monoclinic Mg2NbN3 (C2/c, no. 15) / DD-r²SCANH with spin-orbit coupling / DD-r2SCANH minimum direct gap minus fundamental gap: 0.70 eV